With MACE-MPA-0 (machine-learned potential), we obtain for SrCaAgP in F-43m a modulus of rigidity (Hill average) of 11.35 GPa, a Young's modulus (Voigt–Reuss–Hill average) of 30.63 GPa, a C11 of 70.39 GPa, a C12 of 15.63 GPa, a C44 of 5.69 GPa and a polycrystalline Poisson's ratio ν (Hill average) of 0.349. Calculations on Ag2CdGeTe4 in I-4 with PET-MAD-S 1.6 (machine-learned potential) yield a modulus of rigidity (Hill average) of 12.78 GPa, a Young's modulus (Voigt–Reuss–Hill average) of 34.86 GPa, a C11 of 53.26 GPa, a C12 of 38.15 GPa, a C13 of 37.50 GPa and a C33 of 50.48 GPa. Calculations on KCuS in Pnma with PET-OMAD-S (machine-learned potential) yield a modulus of rigidity (Hill average) of 5.38 GPa, a Young's modulus (Voigt–Reuss–Hill average) of 14.68 GPa, a polycrystalline Poisson's ratio ν (Hill average) of 0.364, a polycrystalline longitudinal sound velocity of 3.111 km s⁻¹, a polycrystalline transverse sound velocity of 1.440 km s⁻¹ and a Debye temperature Θ_D from the average sound velocity of 157.7 K. With SevenNet-l3i5 (machine-learned potential), we obtain for ScInOSe2 in P4/nmm a modulus of rigidity (Hill average) of 22.33 GPa, a Young's modulus (Voigt–Reuss–Hill average) of 57.43 GPa, a polycrystalline Poisson's ratio ν (Hill average) of 0.286, a polycrystalline longitudinal sound velocity of 3.770 km s⁻¹, a polycrystalline transverse sound velocity of 2.063 km s⁻¹ and a Debye temperature Θ_D from the average sound velocity of 247.8 K. Calculations on CrMoPd8 in P4/m with PET-OMat-S (machine-learned potential) (remark: not the ground state) yield a modulus of rigidity (Hill average) of 70.75 GPa, a Young's modulus (Voigt–Reuss–Hill average) of 185.4 GPa, a C11 of 242.2 GPa, a C12 of 109.3 GPa, a C13 of 136.5 GPa and a C33 of 219.9 GPa. Calculations on TiAu2Al in Fm-3m with PET-OMAD-S (machine-learned potential) yield a modulus of rigidity (Hill average) of 27.93 GPa, a Young's modulus (Voigt–Reuss–Hill average) of 78.66 GPa, a C11 of 154.6 GPa, a C12 of 137.2 GPa, a C44 of 57.66 GPa and a polycrystalline Poisson's ratio ν (Hill average) of 0.408. With PET-OMAD-S (machine-learned potential), we obtain for CuAgAl2Te4 in I-4 a modulus of rigidity (Hill average) of 19.09 GPa, a Young's modulus (Voigt–Reuss–Hill average) of 50.98 GPa, a largest normal-mode wavenumber at the simulation cell's Brillouin-zone center of 313.8 1/cm, an enthalpy of mixing ΔH_mix from the I-42d end members AgAlTe2 and CuAlTe2 of 5.438 meV per atom, a polycrystalline Poisson's ratio ν (Hill average) of 0.336 and a polycrystalline longitudinal sound velocity of 3.791 km s⁻¹. With GAM, we obtain for Ba2YSbO6 in R-3 a modulus of rigidity (Hill average) of 76.82 GPa, a Young's modulus (Voigt–Reuss–Hill average) of 191.3 GPa, a C11 of 226.0 GPa, a C12 of 73.27 GPa and a C13 of 76.12 GPa.